* Au6 Cu5 Pd1 (Immm, No. 71): r²SCAN reflectance at 450 nm 51 %, reflectance at 550 nm 62 %, reflectance at 633 nm 66 %, reflectance at 650 nm 68 %
* O8 Sr1 Te2 U1 (C2/m, No. 12): r²SCAN r²SCAN bandgap excluding SOC 2.45 eV
* Br4 I1 N1 Sc4 (C2/m, No. 12): r²SCAN+rVV10 scandium 3d occupation number per atom 1.8, occupied Sc 3d band center relative to the Fermi level -2.82 eV, nitrogen 2p occupation number per atom 4.2, occupied N 2p band center relative to the Fermi level -4.77 eV, iodine 5p occupation number per atom 5.4, occupied I 5p band center relative to the Fermi level -4.44 eV
* C10H6Cl2N2S2 (P-1, No. 2): r²SCAN+rVV10 Bader partial charge averaged over C sites 0.19 e, Bader partial charge averaged over H sites 0.11 e, Bader partial charge averaged over N sites -1.27 e, Bader partial charge averaged over S sites 0.25 e, Bader partial charge averaged over Cl sites -0.29 e
* Co7 Mg4 Sb6 (Im-3m, No. 229): r²SCAN ε″ (interband, 0.5 eV) 24, ε″ (interband, 0.75 eV) 33, ε″ (interband, 1 eV) 38, ε″ (interband, 1.25 eV) 25, ε″ (interband, 1.5 eV) 26, ε″ (interband, 2 eV) 20
* Sc1 Y2 Zn3 (P-3m1, No. 164): r²SCAN optical absorption per unit volume of a small spherical particle in water between 400 and 700 nm 16 μm²/μm³, optical absorption per unit volume of a small spherical particle in water between 700 and 1350 nm 6.7 μm²/μm³
* Cl6 Fr2 Gd1 Li1 (Fm-3m, No. 225): HSE calculated direct band gap 6.15 eV, calculated band gap including spin-orbit coupling 5.94 eV
* Ni1 Pd3 Sb8 (R-3, No. 148): r²SCAN plasma frequency 2.77 eV, RMS Fermi velocity 4.68 ×10⁵ m/s, interconnect figure of merit ρλ 31.5 ×10⁻¹⁶ Ω m², minimum unscreened plasma frequency 2.72 eV, ħω_p (max) 2.80 eV, product of bulk resistivity and mean free path (ρ_0λ) along the optimal axis 30.9 ×10⁻¹⁶ Ω m²
* Ru1 Zn1 Zr6 (I4/mmm, No. 139): r²SCAN ε″ (interband, 0.5 eV) 87, ε″ (interband, 0.75 eV) 71, ε″ (interband, 1 eV) 54, ε″ (interband, 1.25 eV) 39, ε″ (interband, 1.5 eV) 35, ε″ (interband, 2 eV) 27
* P1 Pt1 S4 (P-1, No. 2): r²SCAN+rVV10 (remark: metallic, and in good metals electrons carry most of the heat) ratio of bulk modulus to shear modulus 2.06, speed of longitudinal sound waves 2.53 km/s, transverse sound velocity 1.38 km/s, mean sound speed 1.53 km/s, Debye characteristic temperature 158 K, glass limit of κ_lat 0.35 W/m·K
* O13 Ti8 (R-3, No. 148): r²SCAN+U basal-plane hole effective mass 34 m_e
* Nb2Co2AlBi (I-42d): r²SCAN shifted to the HSE06 gap calculated absorption onset relative to the band gap 0.24 eV, direct absorption edge (α = 10 μm⁻¹) 1.80 eV, α_dir(589 nm) 35 per μm, photovoltaic efficiency limit of a 0.5 μm film from direct optical transitions 27.0 %